{"compound": "Pt3Fe5", "space_group": "No. 65", "system": "v_Fe (q = 0) (site 3 of 3), Pt-rich environment, 32 atoms per supercell", "method": "DFT (PBEsol)", "E_form [eV]": 1.46}